First-principles data

(10-11)-oriented trigonal RuIr2Si2 surface (P-3m1), 11.4 Å thick layer
functional: r²SCAN+SOC
DOS within ~0.2 eV of EF: 0.564 states/eV per atom

monoclinic YPdGe2 (P2_1/m)
functional: optPBE-vdW
DOS within ~0.2 eV of EF: 0.349 states/eV per atom

TmZnSn2 (P4/nmm)
functional: PBEsol+SOC
DOS within ~0.2 eV of EF: 2.424 states/eV per atom
maximum site-projected spin moment: 1.101 Bohr magnetons
maximum absolute site-resolved orbital moment m_orb: 2.038 Bohr magnetons

(11-20)-oriented rhombohedral Pt3Cu surface (R-3m), 5.4 Å thick layer
functional: DFT-r2SCAN
vacuum work function: 5.29 eV

(11-20)-oriented trigonal Sr3Bi2 surface (P-3m1), 5.6 Å thick layer
functional: HSEsol
calculated band gap: 0.83 eV

CsTl4I5 (Immm)
functional: DFT-PBEsol
calculated min. direct gap: 2.274 eV

KInCl3 (R3)
functional: DFT-PBEsol
εs: 10.0

Ba2V3O9 (P21)
functional: MGGAC
maximum site-projected spin moment: 1.010 Bohr magnetons

monoclinic Sr2H3B5O11 (C2), neutral O vacancy defect (Vac_O) (site 6 of 6), 42-atom host supercell, chemical potentials taken from the elemental phases
functional: DFT-r2SCAN
formation enthalpy: 6.49 eV

(10-10)-oriented hexagonal Y3PtAl3Ge2 surface (P-62m), 18.0 Å thick layer
functional: HISS+SOC
remark: doubtful: it includes the strain energy of another functional's geometry
surface energy γ: 1.04 J/m²

(11-20)-oriented trigonal InMnVF6 surface (P312), 8.2 Å thick layer
functional: DFT-PBEsol
surface energy γ: 0.40 J/m²

orthorhombic LiScTi2O6 (Pmc2_1), neutral Li vacancy defect (Vac_Li), 40-atom host supercell, chemical potentials taken from the elemental phases
functional: MACE-MPA-0 (machine-learned potential)
formation enthalpy: 3.56 eV

rhombohedral KCd2Zn2As3 (R-3m)
functional: DFT-PBEsol
bulk modulus B: 42 GPa

tetragonal CrPd4Au4 (I4/mmm), neutral interstitial B (B_i), supercell of 27 atoms
functional: r²SCAN-L
remark: not the ground state
DOS within ~0.4 eV of EF: 0.571 states/eV per atom
spin polarisation near the Fermi level: 37.14 %
maximum site-projected spin moment: 3.401 Bohr magnetons

tetragonal Hf2CrRh (P4/mmm)
functional: DFT-HSE06
remark: doubtful: it includes the strain energy of another functional's geometry
E_form: -0.40 eV/atom

C15 TiCr2, Mn incorporated on the Cr sublattice (Mn_Cr), 1/16 substitution
functional: DFT-r2SCAN
DOS within ~0.4 eV of EF: 0.585 states/eV per atom